r2SCAN + SOC gives holes in AuBS2 in C2/c an absolute Seebeck coefficient S(T = 300 K) at doping level N = 1e+18 cm⁻³ of 517 μV/K, an absolute Seebeck coefficient S(T = 300 K) at doping level N = 1e+19 cm⁻³ of 321 μV/K, an absolute Seebeck coefficient S(T = 300 K) at doping level N = 1e+20 cm⁻³ of 144 μV/K and an absolute Seebeck coefficient S(T = 300 K) at doping level N = 1e+21 cm⁻³ of 36 μV/K. r2SCAN + SOC gives electrons in hexagonal SSeW in No. 187 (remark: The undoped crystal's own electrons and holes change the coefficient by 10 μV/K or more up to 10¹⁹ per cm³ at 900 K, and the second set's often at heavier doping and lower temperature too. Those values hang on the gap, and on giving electrons and holes the same relaxation time. r2SCAN usually makes a gap too narrow. HSE06 gives these bands a gap of 0.98 eV) an absolute Seebeck coefficient S(T = 300 K) at doping level N = 1e+18 cm⁻³ of -503 μV/K, an absolute Seebeck coefficient S(T = 300 K) at doping level N = 1e+19 cm⁻³ of -305 μV/K, an absolute Seebeck coefficient S(T = 300 K) at doping level N = 1e+20 cm⁻³ of -115 μV/K and an absolute Seebeck coefficient S(T = 300 K) at doping level N = 1e+21 cm⁻³ of -40 μV/K. r2SCAN + SOC gives electrons in trigonal Al$_{12}$CaO$_{27}$Si$_4$ in No. 147 an absolute Seebeck coefficient S(T = 300 K) at doping level N = 1e+18 cm⁻³ of -396 μV/K, an absolute Seebeck coefficient S(T = 300 K) at doping level N = 1e+19 cm⁻³ of -204 μV/K and an absolute Seebeck coefficient S(T = 300 K) at doping level N = 1e+20 cm⁻³ of -59 μV/K. HSE06 + SOC predicts that electrons in tetragonal FMg$_2$N in No. 141 has an absolute Seebeck coefficient S(T = 300 K) at doping level N = 1e+18 cm⁻³ of -343 μV/K, an absolute Seebeck coefficient S(T = 300 K) at doping level N = 1e+19 cm⁻³ of -160 μV/K and an absolute Seebeck coefficient S(T = 300 K) at doping level N = 1e+20 cm⁻³ of -44 μV/K. r2SCAN + SOC predicts that electrons in orthorhombic AgPS in No. 62 (remark: The undoped crystal's own electrons and holes change the coefficient by 10 μV/K or more up to 10¹⁹ per cm³ at 600 K and up to 10²⁰ at 900 K, and the second set's often at heavier doping and lower temperature too. Those values hang on the gap, and on giving electrons and holes the same relaxation time. r2SCAN usually makes a gap too narrow. HSE06 gives these bands a gap of 0.89 eV) has an absolute Seebeck coefficient S(T = 300 K) at doping level N = 1e+18 cm⁻³ of -586 μV/K, an absolute Seebeck coefficient S(T = 300 K) at doping level N = 1e+19 cm⁻³ of -390 μV/K, an absolute Seebeck coefficient S(T = 300 K) at doping level N = 1e+20 cm⁻³ of -196 μV/K and an absolute Seebeck coefficient S(T = 300 K) at doping level N = 1e+21 cm⁻³ of -43 μV/K. HSE06 + SOC predicts that holes in Na2CN2 in C2/m has an absolute Seebeck coefficient S(T = 300 K) at doping level N = 1e+18 cm⁻³ of 716 μV/K, an absolute Seebeck coefficient S(T = 300 K) at doping level N = 1e+19 cm⁻³ of 520 μV/K, an absolute Seebeck coefficient S(T = 300 K) at doping level N = 1e+20 cm⁻³ of 333 μV/K and an absolute Seebeck coefficient S(T = 300 K) at doping level N = 1e+21 cm⁻³ of 189 μV/K. HSE06 + SOC gives electrons in WO3 in P4/nmm an absolute Seebeck coefficient S(T = 300 K) at doping level N = 1e+18 cm⁻³ of -497 μV/K, an absolute Seebeck coefficient S(T = 300 K) at doping level N = 1e+19 cm⁻³ of -301 μV/K, an absolute Seebeck coefficient S(T = 300 K) at doping level N = 1e+20 cm⁻³ of -118 μV/K and an absolute Seebeck coefficient S(T = 300 K) at doping level N = 1e+21 cm⁻³ of -15 μV/K. r2SCAN + SOC gives holes in monoclinic CaS$_6$Sr in No. 5 an absolute Seebeck coefficient S(T = 300 K) at doping level N = 1e+18 cm⁻³ of 462 μV/K, an absolute Seebeck coefficient S(T = 300 K) at doping level N = 1e+19 cm⁻³ of 268 μV/K, an absolute Seebeck coefficient S(T = 300 K) at doping level N = 1e+20 cm⁻³ of 103 μV/K and an absolute Seebeck coefficient S(T = 300 K) at doping level N = 1e+21 cm⁻³ of 27 μV/K. r2SCAN + SOC predicts that holes in Mg2TiIr5B2 in P4/mbm (remark: The undoped crystal's own electrons and holes change the coefficient by 10 μV/K or more up to 10²¹ per cm³ at 300 K, up to 10²¹ at 600 K and up to 10²¹ at 900 K, and the second set's often at heavier doping and lower temperature too. Those values hang on the overlap, and on giving electrons and holes the same relaxation time. r2SCAN can close a real gap) has an absolute Seebeck coefficient S(T = 300 K) at doping level N = 1e+18 cm⁻³ of 6 μV/K, an absolute Seebeck coefficient S(T = 300 K) at doping level N = 1e+19 cm⁻³ of 6 μV/K, an absolute Seebeck coefficient S(T = 300 K) at doping level N = 1e+20 cm⁻³ of 6 μV/K and an absolute Seebeck coefficient S(T = 300 K) at doping level N = 1e+21 cm⁻³ of 5 μV/K. HSE06 + SOC predicts that holes in monoclinic BiO$_3$Y$_3$ in No. 12 has an absolute Seebeck coefficient S(T = 300 K) at doping level N = 1e+18 cm⁻³ of 526 μV/K, an absolute Seebeck coefficient S(T = 300 K) at doping level N = 1e+19 cm⁻³ of 329 μV/K, an absolute Seebeck coefficient S(T = 300 K) at doping level N = 1e+20 cm⁻³ of 143 μV/K and an absolute Seebeck coefficient S(T = 300 K) at doping level N = 1e+21 cm⁻³ of 28 μV/K. HSE06 + SOC predicts that electrons in monoclinic AsO$_5$ScSr in No. 15 has an absolute Seebeck coefficient S(T = 300 K) at doping level N = 1e+18 cm⁻³ of -399 μV/K, an absolute Seebeck coefficient S(T = 300 K) at doping level N = 1e+19 cm⁻³ of -209 μV/K and an absolute Seebeck coefficient S(T = 300 K) at doping level N = 1e+20 cm⁻³ of -68 μV/K. r2SCAN + SOC predicts that electrons in orthorhombic BaGe$_2$Ru$_2$ in No. 70 (remark: The undoped crystal's own electrons and holes change the coefficient by 10 μV/K or more up to 10²¹ per cm³ at 300 K, up to 10²¹ at 600 K and up to 10²¹ at 900 K, and the second set's often at heavier doping and lower temperature too. Those values, of which some even have their sign reversed, hang on the overlap, and on giving electrons and holes the same relaxation time. HSE06 gives these bands no gap) has an absolute Seebeck coefficient S(T = 300 K) at doping level N = 1e+18 cm⁻³ of 36 μV/K, an absolute Seebeck coefficient S(T = 300 K) at doping level N = 1e+19 cm⁻³ of 36 μV/K, an absolute Seebeck coefficient S(T = 300 K) at doping level N = 1e+20 cm⁻³ of 35 μV/K and an absolute Seebeck coefficient S(T = 300 K) at doping level N = 1e+21 cm⁻³ of -22 μV/K. r2SCAN + SOC predicts that electrons in rhombohedral NdO$_2$Rb in No. 166 has an absolute Seebeck coefficient S(T = 300 K) at doping level N = 1e+18 cm⁻³ of -534 μV/K, an absolute Seebeck coefficient S(T = 300 K) at doping level N = 1e+19 cm⁻³ of -337 μV/K, an absolute Seebeck coefficient S(T = 300 K) at doping level N = 1e+20 cm⁻³ of -155 μV/K and an absolute Seebeck coefficient S(T = 300 K) at doping level N = 1e+21 cm⁻³ of -41 μV/K. HSE06 + SOC gives holes in trigonal AgMo$_2$O$_8$Sc in No. 164 (remark: The holes are so heavy that they may hop rather than move in bands, which the calculation assumes) an absolute Seebeck coefficient S(T = 300 K) at doping level N = 1e+18 cm⁻³ of 806 μV/K, an absolute Seebeck coefficient S(T = 300 K) at doping level N = 1e+19 cm⁻³ of 608 μV/K, an absolute Seebeck coefficient S(T = 300 K) at doping level N = 1e+20 cm⁻³ of 409 μV/K and an absolute Seebeck coefficient S(T = 300 K) at doping level N = 1e+21 cm⁻³ of 212 μV/K. r2SCAN + SOC predicts that holes in cubic CsMgAsO$_4$·6H$_2$O in No. 216 (remark: The holes are so heavy that they may hop rather than move in bands, which the calculation assumes) has an absolute Seebeck coefficient S(T = 300 K) at doping level N = 1e+18 cm⁻³ of 779 μV/K, an absolute Seebeck coefficient S(T = 300 K) at doping level N = 1e+19 cm⁻³ of 580 μV/K, an absolute Seebeck coefficient S(T = 300 K) at doping level N = 1e+20 cm⁻³ of 382 μV/K and an absolute Seebeck coefficient S(T = 300 K) at doping level N = 1e+21 cm⁻³ of 186 μV/K. r2SCAN + SOC gives electrons in tetragonal BeCdTe$_2$ in No. 122 an absolute Seebeck coefficient S(T = 300 K) at doping level N = 1e+18 cm⁻³ of -453 μV/K, an absolute Seebeck coefficient S(T = 300 K) at doping level N = 1e+19 cm⁻³ of -261 μV/K, an absolute Seebeck coefficient S(T = 300 K) at doping level N = 1e+20 cm⁻³ of -117 μV/K and an absolute Seebeck coefficient S(T = 300 K) at doping level N = 1e+21 cm⁻³ of -49 μV/K. r2SCAN + SOC gives electrons in monoclinic AgBiS$_3$Sn in No. 11 (remark: The undoped crystal's own electrons and holes change the coefficient by 10 μV/K or more up to 10¹⁸ per cm³ at 900 K, and the second set's often at heavier doping and lower temperature too. Those values hang on the gap, and on giving electrons and holes the same relaxation time. r2SCAN usually makes a gap too narrow. HSE06 gives these bands a gap of 1.23 eV) an absolute Seebeck coefficient S(T = 300 K) at doping level N = 1e+18 cm⁻³ of -539 μV/K, an absolute Seebeck coefficient S(T = 300 K) at doping level N = 1e+19 cm⁻³ of -342 μV/K, an absolute Seebeck coefficient S(T = 300 K) at doping level N = 1e+20 cm⁻³ of -160 μV/K and an absolute Seebeck coefficient S(T = 300 K) at doping level N = 1e+21 cm⁻³ of -65 μV/K. HSE06 + SOC predicts that electrons in tetragonal Ca$_3$O$_7$Ti$_2$ in No. 139 has an absolute Seebeck coefficient S(T = 300 K) at doping level N = 1e+18 cm⁻³ of -509 μV/K, an absolute Seebeck coefficient S(T = 300 K) at doping level N = 1e+19 cm⁻³ of -312 μV/K, an absolute Seebeck coefficient S(T = 300 K) at doping level N = 1e+20 cm⁻³ of -132 μV/K and an absolute Seebeck coefficient S(T = 300 K) at doping level N = 1e+21 cm⁻³ of -26 μV/K. r2SCAN + SOC gives holes in titanite-type AlCaO$_5$Ta an absolute Seebeck coefficient S(T = 300 K) at doping level N = 1e+18 cm⁻³ of 690 μV/K, an absolute Seebeck coefficient S(T = 300 K) at doping level N = 1e+19 cm⁻³ of 492 μV/K, an absolute Seebeck coefficient S(T = 300 K) at doping level N = 1e+20 cm⁻³ of 297 μV/K and an absolute Seebeck coefficient S(T = 300 K) at doping level N = 1e+21 cm⁻³ of 123 μV/K. HSE06 + SOC predicts that electrons in trigonal KNaO$_4$S in No. 164 has an absolute Seebeck coefficient S(T = 300 K) at doping level N = 1e+18 cm⁻³ of -413 μV/K, an absolute Seebeck coefficient S(T = 300 K) at doping level N = 1e+19 cm⁻³ of -222 μV/K and an absolute Seebeck coefficient S(T = 300 K) at doping level N = 1e+20 cm⁻³ of -73 μV/K. r2SCAN + SOC predicts that holes in orthorhombic Ag$_2$GeS$_4$Sn in No. 31 has an absolute Seebeck coefficient S(T = 300 K) at doping level N = 1e+18 cm⁻³ of 598 μV/K, an absolute Seebeck coefficient S(T = 300 K) at doping level N = 1e+19 cm⁻³ of 401 μV/K, an absolute Seebeck coefficient S(T = 300 K) at doping level N = 1e+20 cm⁻³ of 208 μV/K and an absolute Seebeck coefficient S(T = 300 K) at doping level N = 1e+21 cm⁻³ of 51 μV/K. r2SCAN + SOC predicts that electrons in orthorhombic C$_3$Sr$_2$ in No. 43 (remark: The undoped crystal's own electrons and holes change the coefficient by 10 μV/K or more up to 10¹⁸ per cm³ at 900 K, and the second set's often at heavier doping and lower temperature too. Those values hang on the gap, and on giving electrons and holes the same relaxation time. r2SCAN usually makes a gap too narrow. HSE06 gives these bands a gap of 1.70 eV) has an absolute Seebeck coefficient S(T = 300 K) at doping level N = 1e+18 cm⁻³ of -644 μV/K, an absolute Seebeck coefficient S(T = 300 K) at doping level N = 1e+19 cm⁻³ of -446 μV/K, an absolute Seebeck coefficient S(T = 300 K) at doping level N = 1e+20 cm⁻³ of -253 μV/K and an absolute Seebeck coefficient S(T = 300 K) at doping level N = 1e+21 cm⁻³ of -82 μV/K. r2SCAN + SOC predicts that holes in F6InKRb2 in I4/m (remark: The holes are so heavy that they may hop rather than move in bands, which the calculation assumes) has an absolute Seebeck coefficient S(T = 300 K) at doping level N = 1e+18 cm⁻³ of 832 μV/K, an absolute Seebeck coefficient S(T = 300 K) at doping level N = 1e+19 cm⁻³ of 634 μV/K, an absolute Seebeck coefficient S(T = 300 K) at doping level N = 1e+20 cm⁻³ of 435 μV/K and an absolute Seebeck coefficient S(T = 300 K) at doping level N = 1e+21 cm⁻³ of 236 μV/K. r2SCAN + SOC gives holes in triclinic AlInSeTe$_3$Zn in No. 1 an absolute Seebeck coefficient S(T = 300 K) at doping level N = 1e+18 cm⁻³ of 405 μV/K, an absolute Seebeck coefficient S(T = 300 K) at doping level N = 1e+19 cm⁻³ of 219 μV/K, an absolute Seebeck coefficient S(T = 300 K) at doping level N = 1e+20 cm⁻³ of 98 μV/K and an absolute Seebeck coefficient S(T = 300 K) at doping level N = 1e+21 cm⁻³ of 56 μV/K. r2SCAN + SOC predicts that electrons in monoclinic As$_3$S$_6$Sc in No. 11 (remark: The undoped crystal's own electrons and holes change the coefficient by 10 μV/K or more up to 10¹⁸ per cm³ at 900 K, and the second set's often at heavier doping and lower temperature too. Those values hang on the gap, and on giving electrons and holes the same relaxation time. r2SCAN usually makes a gap too narrow. HSE06 gives these bands a gap of 1.25 eV) has an absolute Seebeck coefficient S(T = 300 K) at doping level N = 1e+18 cm⁻³ of -498 μV/K, an absolute Seebeck coefficient S(T = 300 K) at doping level N = 1e+19 cm⁻³ of -302 μV/K, an absolute Seebeck coefficient S(T = 300 K) at doping level N = 1e+20 cm⁻³ of -120 μV/K and an absolute Seebeck coefficient S(T = 300 K) at doping level N = 1e+21 cm⁻³ of -19 μV/K. r2SCAN + SOC gives electrons in PbP7 in P21/c (remark: The undoped crystal's own electrons and holes change the coefficient by 10 μV/K or more up to 10¹⁹ per cm³ at 900 K, and the second set's often at heavier doping and lower temperature too. Those values hang on the gap, and on giving electrons and holes the same relaxation time. r2SCAN usually makes a gap too narrow. HSE06 gives these bands a gap of 1.21 eV) an absolute Seebeck coefficient S(T = 300 K) at doping level N = 1e+18 cm⁻³ of -548 μV/K, an absolute Seebeck coefficient S(T = 300 K) at doping level N = 1e+19 cm⁻³ of -352 μV/K, an absolute Seebeck coefficient S(T = 300 K) at doping level N = 1e+20 cm⁻³ of -175 μV/K and an absolute Seebeck coefficient S(T = 300 K) at doping level N = 1e+21 cm⁻³ of -46 μV/K. HSE06 + SOC gives holes in monoclinic Ba$_2$S$_4$Sn in No. 14 an absolute Seebeck coefficient S(T = 300 K) at doping level N = 1e+18 cm⁻³ of 672 μV/K, an absolute Seebeck coefficient S(T = 300 K) at doping level N = 1e+19 cm⁻³ of 474 μV/K, an absolute Seebeck coefficient S(T = 300 K) at doping level N = 1e+20 cm⁻³ of 279 μV/K and an absolute Seebeck coefficient S(T = 300 K) at doping level N = 1e+21 cm⁻³ of 89 μV/K. HSE06 + SOC gives electrons in Li5NCl2 in R-3m an absolute Seebeck coefficient S(T = 300 K) at doping level N = 1e+18 cm⁻³ of -497 μV/K, an absolute Seebeck coefficient S(T = 300 K) at doping level N = 1e+19 cm⁻³ of -302 μV/K, an absolute Seebeck coefficient S(T = 300 K) at doping level N = 1e+20 cm⁻³ of -131 μV/K and an absolute Seebeck coefficient S(T = 300 K) at doping level N = 1e+21 cm⁻³ of -36 μV/K. r2SCAN + SOC predicts that holes in In5As3Se3 in Pmm2 (remark: The undoped crystal's own electrons and holes change the coefficient by 10 μV/K or more up to 10¹⁹ per cm³ at 600 K and up to 10¹⁹ at 900 K, and the second set's often at heavier doping and lower temperature too. Those values, of which some even have their sign reversed, hang on the gap, and on giving electrons and holes the same relaxation time. r2SCAN usually makes a gap too narrow. HSE06 gives these bands a gap of 0.85 eV) has an absolute Seebeck coefficient S(T = 300 K) at doping level N = 1e+18 cm⁻³ of 540 μV/K, an absolute Seebeck coefficient S(T = 300 K) at doping level N = 1e+19 cm⁻³ of 342 μV/K, an absolute Seebeck coefficient S(T = 300 K) at doping level N = 1e+20 cm⁻³ of 150 μV/K and an absolute Seebeck coefficient S(T = 300 K) at doping level N = 1e+21 cm⁻³ of 33 μV/K. HSE06 + SOC predicts that holes in hexagonal CaCuP in No. 194 has an absolute Seebeck coefficient S(T = 300 K) at doping level N = 1e+18 cm⁻³ of 376 μV/K, an absolute Seebeck coefficient S(T = 300 K) at doping level N = 1e+19 cm⁻³ of 192 μV/K and an absolute Seebeck coefficient S(T = 300 K) at doping level N = 1e+20 cm⁻³ of 63 μV/K. HSE06 + SOC predicts that holes in orthorhombic Bi$_2$S$_2$Se in No. 71 has an absolute Seebeck coefficient S(T = 300 K) at doping level N = 1e+18 cm⁻³ of 385 μV/K, an absolute Seebeck coefficient S(T = 300 K) at doping level N = 1e+19 cm⁻³ of 204 μV/K, an absolute Seebeck coefficient S(T = 300 K) at doping level N = 1e+20 cm⁻³ of 100 μV/K and an absolute Seebeck coefficient S(T = 300 K) at doping level N = 1e+21 cm⁻³ of 40 μV/K. r2SCAN + SOC gives holes in CuSe2Cl in P21/c (remark: The undoped crystal's own electrons and holes change the coefficient by 10 μV/K or more up to 10¹⁸ per cm³ at 600 K and up to 10¹⁹ at 900 K, and the second set's often at heavier doping and lower temperature too. Those values, of which some even have their sign reversed, hang on the gap, and on giving electrons and holes the same relaxation time. r2SCAN usually makes a gap too narrow. HSE06 gives these bands a gap of 1.52 eV) an absolute Seebeck coefficient S(T = 300 K) at doping level N = 1e+18 cm⁻³ of 631 μV/K, an absolute Seebeck coefficient S(T = 300 K) at doping level N = 1e+19 cm⁻³ of 433 μV/K, an absolute Seebeck coefficient S(T = 300 K) at doping level N = 1e+20 cm⁻³ of 238 μV/K and an absolute Seebeck coefficient S(T = 300 K) at doping level N = 1e+21 cm⁻³ of 87 μV/K.